Calculated properties

HF-modified H-Si(110) (originally one H on each top Si, 2.4 HF/nm² added), recoil ejection of SiF3 from the surface, SiF₃ group with 1 Si–Si back-bond and its Si at 0.95 Å below the outermost atom, launched as a whole along the outward normal, 1.25 nm² surface cell, T = 0 K / r²SCAN molecular dynamics (remark: not checked against measurements) / kinetic energy left in the outward centre-of-mass motion of SiF₃ once free of the surface, estimated for a recoil of 5.433 eV: 0.57 eV / kinetic energy left in the outward centre-of-mass motion of SiF₃ once free of the surface, estimated for a recoil of 5.796 eV: 1.16 eV